Simulation summary

| crystal | symmetry | system | theory | remark | result |
|---|---|---|---|---|---|
| AuBiO2 | - | film, in (001) orientation,, roughly 12 angstroms thick, using the ordered phase's crystallographic axes, outermost bismuth atoms replaced by arsenic | r2SCAN | - | ionisation energy 5.7 eV |
| Hf4CoBi2 | No. 140 | (100) surface plane, d_slab = 10.9 Å | r2SCAN | - | theoretical energy band gap 0.0 eV |
| Zr3Ge2 | No. 127 | Nb incorporated on the Zr sublattice (NbZr) (4-fold site), on 1 of 18 sublattice sites | r2SCAN | - | near-Fermi-level density of states (DOS, window half-width ≈ 0.4 eV) 0.653 states/eV per atom |
| Ca3SbBr3 | No. 221 | neutral Sb-on-Br antisite defect (SbBr), calculated in a cell of 28 atoms | HSE06 | - | theoretical energy of the lowest unoccupied state relative to the highest occupied state 0.000 eV; net magnetic moment of the simulation cell (spin only) 2 Bohr magnetons; max. atomic spin moment m_s 0.850 Bohr magnetons |
| SbAsTe3 | No. 62 | - | HSE06+D3(BJ) | - | theoretical widest DOS gap near the Fermi level E_F 0.789 eV; theoretical energy of the lowest unoccupied state relative to the highest occupied state 0.789 eV |
| 1T-niobium(IV) selenide | - | Pb incorporated on the Nb sublattice (PbNb), doped with 25% lead | SOGGA | - | near-Fermi-level density of states (DOS, window half-width ≈ 0.4 eV) 0.412 states/eV per atom |
| Sn6AsTe3S2 | No. 12 | - | vdW-DF-cx | doubtful: it includes the strain energy of another functional's geometry | E_form -0.3 eV/atom |
| La3IrNi2Zn3 | - | film, in (10-10) orientation,, roughly 12 angstroms thick, using the ordered phase's crystallographic axes | r2SCAN | - | theoretical energy band gap 0.0 eV |
| Rb2Co2NiS4 | No. 69 | Au incorporated on the Ni sublattice (AuNi), on 1 of 4 sublattice sites | r²SCAN+rVV10 | - | net magnetic moment of the simulation cell (spin only) 9 Bohr magnetons; max. atomic spin moment m_s 1.093 Bohr magnetons |
| RbScIn2Cl6 | No. 146 | - | MN15 | - | theoretical widest DOS gap near the Fermi level E_F 5.653 eV; theoretical energy of the lowest unoccupied state relative to the highest occupied state 5.653 eV |
| RuPdSb | No. 216 | - | LDA | - | near-Fermi-level density of states (DOS, window half-width ≈ 0.4 eV) 0.607 states/eV per atom |
| strontium zincate | No. 62 | - | PBEsol | - | E_form -2.2 eV/atom |
| CuHg2AlSe4 | No. 82 | Pb incorporated on the Al sublattice (PbAl), on 1 of 4 sublattice sites | r2SCAN | - | a-axis length 5.957 Å; length of lattice vector c 11.73 Å; mean dopant-site bond length (CN = 4) 2.786 Å; change in cell volume per atom 3.154 % |
| BaSrIrGa | R3m | - | HSE06 | - | near-Fermi-level density of states (DOS, window half-width ≈ 0.2 eV) 0.656 states/eV per atom; mean carrier speed at the Fermi energy 3.317 10⁵ m/s |
| Y2CoZn | Fm-3m | - | PBEsol | - | E_form -0.2 eV/atom |
| Cd6S4SeTe | No. 146 | Hg incorporated on the Cd sublattice (HgCd) (next to 3 S and 1 Se), on 1 of 12 sublattice sites | LDA | doubtful: it includes the strain energy of another functional's geometry | substitution energy 0.8 eV |
| CoPt2Ni | No. 123 | (110) surface plane, d_slab = 5.7 Å | r2SCAN | - | surface formation energy 2.2 J/m² |
| K3Nb2BiO9 | No. 164 | N incorporated on the O sublattice (NO) (next to 2 Nb), on 1 of 18 sublattice sites | r2SCAN | - | a-axis length 5.740 Å; length of lattice vector c 7.045 Å; mean dopant-site bond length (CN = 2) 2.049 Å; change in cell volume per atom 0.870 % |
| Ir7Rh | No. 225 | - | r²SCAN+SOC | - | near-Fermi-level density of states (DOS, window half-width ≈ 0.4 eV) 0.978 states/eV per atom |
| rock-salt chromium(III) nitride | - | Si incorporated on the Cr sublattice (SiCr), on 1 of 16 sublattice sites | LDA | not the ground state | near-Fermi-level density of states (DOS, window half-width ≈ 0.4 eV) 1.042 states/eV per atom; spin polarisation of the electronic states near the Fermi level 37.79 %; max. atomic spin moment m_s 1.559 Bohr magnetons |
| Sc5ZrP6 | C2/m | (010) surface, 11.1 Å film | r²SCAN+SOC | doubtful: it includes the strain energy of another functional's geometry | surface formation energy 1.6 J/m² |
| YNbAsO | No. 129 | (100) surface plane, d_slab = 5.9 Å | HSE06 | doubtful: it includes the strain energy of another functional's geometry | surface formation energy 1.7 J/m² |
| La2ZnVO6 | No. 148 | - | HSE06 | - | theoretical energy of the lowest unoccupied state relative to the highest occupied state 2.770 eV; max. atomic spin moment m_s 0.840 Bohr magnetons |
| CaGa2Al | No. 62 | (001) surface plane, d_slab = 11.2 Å | HISS | doubtful: it includes the strain energy of another functional's geometry | surface formation energy 0.9 J/m² |
| AgTaS3 | No. 63 | - | MACE-MPA-0 (machine-learned potential) | - | E_form -0.6 eV/atom |
| triclinic niobium trisulphide | - | two-dimensional crystal, 2L | HSE06+D3 | - | electron affinity (EA) 4.1 eV |
| Sc2S2Se | No. 71 | - | HSE12s | - | theoretical smallest valence-to-conduction band gap at the same k-point 2.695 eV; harmonic average of the effective mass of holes over crystal directions 0.349 m0 |
| zinc-blende ZnS | No. 216 | Au incorporated on the Zn sublattice (AuZn), doped with 3.7% gold | PBEsol | doubtful | net magnetic moment of the simulation cell (spin only) 0.244 Bohr magnetons; max. atomic spin moment m_s 0.055 Bohr magnetons |
| AgCu | No. 129 | (100) surface plane, d_slab = 4.3 Å | vdW-DF-C09 | - | workfunction 4.1 eV |
| Ruddlesden-Popper distrontium titanate | - | Ta incorporated on the Ti sublattice (TaTi), on 1 of 9 sublattice sites | WC | doubtful | net magnetic moment of the simulation cell (spin only) 0.103 Bohr magnetons; max. atomic spin moment m_s 0.011 Bohr magnetons |
| La6CoTe2 | No. 157 | Ba incorporated on the La sublattice (BaLa) (13-fold site), on 1 of 18 sublattice sites | HSE06 | - | near-Fermi-level density of states (DOS, window half-width ≈ 0.4 eV) 0.824 states/eV per atom |
| ordered In0.75Ga0.25As | No. 38 | S incorporated on the As sublattice (SAs) (site 4 of 5), on 1 of 16 sublattice sites | r2SCAN | - | substitution energy 0.1 eV |